With ωB97M-V//ωB97X-D3(BJ), we obtain for gaseous CoCp(C4H6) (name: (butadiene)(cyclopentadienyl)cobalt) a Co 3d character of the orbital vacated on vertical ionization of 83 %, a C 2p character of the orbital vacated on vertical ionization of 13 % and an RMS radius of the orbital vacated by vertical ionization of 1.1 Å.